When gaseous SiHFBrI (name: bromofluoroiodosilane) is calculated with G0W0@ωB97X-D3(BJ)//ωB97X-D3(BJ), the binding energy of occupied level 1, counted from the highest, with levels of like energy grouped is 10.5 eV, the binding energy of occupied level 2, counted from the highest, with levels of like energy grouped is 11.4 eV, the binding energy of occupied level 3, counted from the highest, with levels of like energy grouped is 11.7 eV, the binding energy of occupied level 4, counted from the highest, with levels of like energy grouped is 12.7 eV, the binding energy of occupied level 5, counted from the highest, with levels of like energy grouped is 13.5 eV and the binding energy of occupied level 6, counted from the highest, with levels of like energy grouped is 16.1 eV.

We ran G0W0@ωB97X-D3(BJ)//ωB97X-D3(BJ) on gaseous Au(CO) (name: carbonylgold) (remark: not checked against measurements) and found that its binding energy of occupied level 1, counted from the highest, with levels of like energy grouped is 7.7 eV, its binding energy of occupied level 2, counted from the highest, with levels of like energy grouped is 10.4 eV, its binding energy of occupied level 3, counted from the highest, with levels of like energy grouped is 10.8 eV, its binding energy of occupied level 4, counted from the highest, with levels of like energy grouped is 11.3 eV, its binding energy of occupied level 5, counted from the highest, with levels of like energy grouped is 11.4 eV and its binding energy of occupied level 6, counted from the highest, with levels of like energy grouped is 11.7 eV.

When gaseous YH2(NH2) (name: amidodihydridoyttrium) is calculated with G0W0@ωB97X-D3(BJ)//ωB97X-D3(BJ) (remark: not checked against measurements), the binding energy of occupied level 1, counted from the highest, with levels of like energy grouped is 9.1 eV, the binding energy of occupied level 2, counted from the highest, with levels of like energy grouped is 9.8 eV, the binding energy of occupied level 3, counted from the highest, with levels of like energy grouped is 9.8 eV, the binding energy of occupied level 4, counted from the highest, with levels of like energy grouped is 12.6 eV, the binding energy of occupied level 5, counted from the highest, with levels of like energy grouped is 15.9 eV and the binding energy of occupied level 6, counted from the highest, with levels of like energy grouped is 25.5 eV.

We ran G0W0@ωB97X-D3(BJ)//ωB97X-D3(BJ) on gaseous B(OH2) (name: aquaboron) (remark: not checked against measurements) and found that its binding energy of occupied level 1, counted from the highest, with levels of like energy grouped is 6.5 eV, its binding energy of occupied level 2, counted from the highest, with levels of like energy grouped is 9.3 eV, its binding energy of occupied level 3, counted from the highest, with levels of like energy grouped is 10.5 eV, its binding energy of occupied level 4, counted from the highest, with levels of like energy grouped is 15.4 eV, its binding energy of occupied level 5, counted from the highest, with levels of like energy grouped is 18.6 eV and its binding energy of occupied level 6, counted from the highest, with levels of like energy grouped is 21.4 eV.

When gaseous TiCl2Br2 (name: dibromodichlorotitanium) is calculated with G0W0@ωB97X-D3(BJ)//ωB97X-D3(BJ) (remark: not checked against measurements), the binding energy of occupied level 1, counted from the highest, with levels of like energy grouped is 11.1 eV, the binding energy of occupied level 2, counted from the highest, with levels of like energy grouped is 11.4 eV, the binding energy of occupied level 3, counted from the highest, with levels of like energy grouped is 12.1 eV, the binding energy of occupied level 4, counted from the highest, with levels of like energy grouped is 12.4 eV, the binding energy of occupied level 5, counted from the highest, with levels of like energy grouped is 12.6 eV and the binding energy of occupied level 6, counted from the highest, with levels of like energy grouped is 12.8 eV.

When gaseous TaCl4(OAc) (name: (acetato)tetrachlorotantalum) is calculated with G0W0@ωB97X-D3(BJ)//ωB97X-D3(BJ) (remark: not checked against measurements), the binding energy of occupied level 1, counted from the highest, with levels of like energy grouped is 11.2 eV, the binding energy of occupied level 2, counted from the highest, with levels of like energy grouped is 11.3 eV, the binding energy of occupied level 3, counted from the highest, with levels of like energy grouped is 11.6 eV, the binding energy of occupied level 4, counted from the highest, with levels of like energy grouped is 12.1 eV, the binding energy of occupied level 5, counted from the highest, with levels of like energy grouped is 12.2 eV and the binding energy of occupied level 6, counted from the highest, with levels of like energy grouped is 12.4 eV.

When gaseous AlF2I (name: difluoroiodoaluminium) is calculated with G0W0@ωB97X-D3(BJ)//ωB97X-D3(BJ), the binding energy of occupied level 1, counted from the highest, with levels of like energy grouped is 10.9 eV.

When gaseous AlMe2Et (name: ethyldimethylaluminium) is calculated with G0W0@ωB97X-D3(BJ)//ωB97X-D3(BJ), the binding energy of occupied level 1, counted from the highest, with levels of like energy grouped is 9.6 eV.

We ran G0W0@ωB97X-D3(BJ)//ωB97X-D3(BJ) on gaseous SiMe2(iPr) (name: isopropyldimethylsilicon) (remark: not checked against measurements) and found that its binding energy of occupied level 1, counted from the highest, with levels of like energy grouped is 7.5 eV, its binding energy of occupied level 2, counted from the highest, with levels of like energy grouped is 10.0 eV, its binding energy of occupied level 3, counted from the highest, with levels of like energy grouped is 10.2 eV, its binding energy of occupied level 4, counted from the highest, with levels of like energy grouped is 11.0 eV, its binding energy of occupied level 5, counted from the highest, with levels of like energy grouped is 12.2 eV and its binding energy of occupied level 6, counted from the highest, with levels of like energy grouped is 13.7 eV.

When gaseous Pt(OH)(acac) (name: (acetylacetonato)(hydroxo)platinum) is calculated with G0W0@ωB97X-D3(BJ)//ωB97X-D3(BJ) (remark: not checked against measurements), the binding energy of occupied level 1, counted from the highest, with levels of like energy grouped is 8.3 eV, the binding energy of occupied level 2, counted from the highest, with levels of like energy grouped is 8.7 eV, the binding energy of occupied level 3, counted from the highest, with levels of like energy grouped is 9.1 eV, the binding energy of occupied level 4, counted from the highest, with levels of like energy grouped is 9.9 eV, the binding energy of occupied level 5, counted from the highest, with levels of like energy grouped is 10.6 eV and the binding energy of occupied level 6, counted from the highest, with levels of like energy grouped is 11.3 eV.

When gaseous Sr(C5Me5)2 (name: bis(pentamethylcyclopentadienyl)strontium) is calculated with G0W0@ωB97X-D3(BJ)//ωB97X-D3(BJ), the binding energy of occupied level 1, counted from the highest, with levels of like energy grouped is 7.0 eV.

When gaseous IF7 (name: iodine heptafluoride) is calculated with G0W0@ωB97X-D3(BJ)//ωB97X-D3(BJ), the binding energy of occupied level 1, counted from the highest, with levels of like energy grouped is 14.6 eV, the binding energy of occupied level 2, counted from the highest, with levels of like energy grouped is 15.6 eV, the binding energy of occupied level 3, counted from the highest, with levels of like energy grouped is 16.4 eV, the binding energy of occupied level 4, counted from the highest, with levels of like energy grouped is 17.3 eV, the binding energy of occupied level 5, counted from the highest, with levels of like energy grouped is 17.9 eV and the binding energy of occupied level 6, counted from the highest, with levels of like energy grouped is 18.4 eV.

We ran G0W0@ωB97X-D3(BJ)//ωB97X-D3(BJ) on gaseous GaI3 (name: gallium triiodide) and found that its binding energy of occupied level 1, counted from the highest, with levels of like energy grouped is 9.8 eV.

When gaseous H2S2 (name: disulfane) is calculated with G0W0@ωB97X-D3(BJ)//ωB97X-D3(BJ), the binding energy of occupied level 1, counted from the highest, with levels of like energy grouped is 10.1 eV, the binding energy of occupied level 2, counted from the highest, with levels of like energy grouped is 12.7 eV, the binding energy of occupied level 3, counted from the highest, with levels of like energy grouped is 14.3 eV and the binding energy of occupied level 4, counted from the highest, with levels of like energy grouped is 15.6 eV.

When gaseous Si(vinyl)F2 (name: difluoro(vinyl)silicon) is calculated with G0W0@ωB97X-D3(BJ)//ωB97X-D3(BJ) (remark: not checked against measurements), the binding energy of occupied level 1, counted from the highest, with levels of like energy grouped is 9.1 eV, the binding energy of occupied level 2, counted from the highest, with levels of like energy grouped is 11.3 eV, the binding energy of occupied level 3, counted from the highest, with levels of like energy grouped is 12.7 eV, the binding energy of occupied level 4, counted from the highest, with levels of like energy grouped is 13.1 eV, the binding energy of occupied level 5, counted from the highest, with levels of like energy grouped is 15.1 eV and the binding energy of occupied level 6, counted from the highest, with levels of like energy grouped is 15.3 eV.

When gaseous Al(iPr)Cl2 (name: dichloro(isopropyl)aluminium) is calculated with G0W0@ωB97X-D3(BJ)//ωB97X-D3(BJ), the binding energy of occupied level 1, counted from the highest, with levels of like energy grouped is 10.3 eV.

When gaseous Ni(OH)(dmap) (name: (1-dimethylamino-2-propoxo)(hydroxo)nickel) is calculated with G0W0@ωB97X-D3(BJ)//ωB97X-D3(BJ) (remark: not checked against measurements), the binding energy of occupied level 1, counted from the highest, with levels of like energy grouped is 8.8 eV, the binding energy of occupied level 2, counted from the highest, with levels of like energy grouped is 9.2 eV, the binding energy of occupied level 3, counted from the highest, with levels of like energy grouped is 9.3 eV, the binding energy of occupied level 4, counted from the highest, with levels of like energy grouped is 9.4 eV, the binding energy of occupied level 5, counted from the highest, with levels of like energy grouped is 9.9 eV and the binding energy of occupied level 6, counted from the highest, with levels of like energy grouped is 10.0 eV.

When gaseous CHF2 (name: difluoromethyl radical) is calculated with G0W0@ωB97X-D3(BJ)//ωB97X-D3(BJ) (remark: not checked against measurements), the binding energy of occupied level 1, counted from the highest, with levels of like energy grouped is 10.1 eV, the binding energy of occupied level 2, counted from the highest, with levels of like energy grouped is 15.4 eV, the binding energy of occupied level 3, counted from the highest, with levels of like energy grouped is 15.8 eV, the binding energy of occupied level 4, counted from the highest, with levels of like energy grouped is 16.0 eV, the binding energy of occupied level 5, counted from the highest, with levels of like energy grouped is 16.8 eV and the binding energy of occupied level 6, counted from the highest, with levels of like energy grouped is 17.7 eV.

We ran G0W0@ωB97X-D3(BJ)//ωB97X-D3(BJ) on gaseous IrH(CO) (name: carbonylhydridoiridium) (remark: not checked against measurements) and found that its binding energy of occupied level 1, counted from the highest, with levels of like energy grouped is 8.0 eV, its binding energy of occupied level 2, counted from the highest, with levels of like energy grouped is 8.6 eV, its binding energy of occupied level 3, counted from the highest, with levels of like energy grouped is 9.5 eV, its binding energy of occupied level 4, counted from the highest, with levels of like energy grouped is 10.2 eV, its binding energy of occupied level 5, counted from the highest, with levels of like energy grouped is 12.9 eV and its binding energy of occupied level 6, counted from the highest, with levels of like energy grouped is 15.4 eV.

We ran G0W0@ωB97X-D3(BJ)//ωB97X-D3(BJ) on gaseous TeHI (name: hydridoiodotellurium) and found that its binding energy of occupied level 1, counted from the highest, with levels of like energy grouped is 8.4 eV.

We ran G0W0@ωB97X-D3(BJ)//ωB97X-D3(BJ) on gaseous RuH(hfac)(CO)2 (name: dicarbonyl(hexafluoroacetylacetonato)hydridoruthenium) (remark: not checked against measurements) and found that its binding energy of occupied level 1, counted from the highest, with levels of like energy grouped is 9.5 eV, its binding energy of occupied level 2, counted from the highest, with levels of like energy grouped is 9.9 eV, its binding energy of occupied level 3, counted from the highest, with levels of like energy grouped is 10.5 eV, its binding energy of occupied level 4, counted from the highest, with levels of like energy grouped is 11.5 eV, its binding energy of occupied level 5, counted from the highest, with levels of like energy grouped is 12.5 eV and its binding energy of occupied level 6, counted from the highest, with levels of like energy grouped is 12.8 eV.

When gaseous B(SiH3)3 (name: tris(silyl)borane) is calculated with G0W0@ωB97X-D3(BJ)//ωB97X-D3(BJ), the binding energy of occupied level 1, counted from the highest, with levels of like energy grouped is 10.3 eV, the binding energy of occupied level 2, counted from the highest, with levels of like energy grouped is 12.5 eV, the binding energy of occupied level 3, counted from the highest, with levels of like energy grouped is 12.9 eV, the binding energy of occupied level 4, counted from the highest, with levels of like energy grouped is 14.5 eV, the binding energy of occupied level 5, counted from the highest, with levels of like energy grouped is 17.8 eV and the binding energy of occupied level 6, counted from the highest, with levels of like energy grouped is 19.2 eV.